Computed values

crystal, case, method, remark, "log10 of the net rate per site in s⁻¹, ignoring competing reactions (250 °C)", "log10 of the net rate per site in s⁻¹, ignoring competing reactions (400 °C)", "log10 of the net rate per site in s⁻¹, ignoring competing reactions (550 °C)"
a-Al₂O₃ with an OH site density of 7.2 sites/nm², "reaction O-H* + MoO2Cl2 → O-MoO2Cl* + HCl at a full inhibitor layer of butylphosphonic acid (bound by BuPO3H2 + OH* → PC4H10O3* + H2O; 5.4 per nm²), less one molecule per cell,, 1.11 nm² cell, gas at 10 Pa", transition-state theory on rev-vdW-DF2//r2SCAN+rVV10, not checked against measurements; a higher saddle may lie on the way; one patch of a glass that a learned potential made; the reference layer relaxed to a lower form; the slab has a lower form; with estimated vibrations, -2.2, -2.0, -1.8